Simulation summary

Crystal; Theory; Remark; Work of separation [J/m²]
stack of two PdTe₂ monolayers; r2SCAN+rVV10; this method failed a lab check: work of separation; 0.571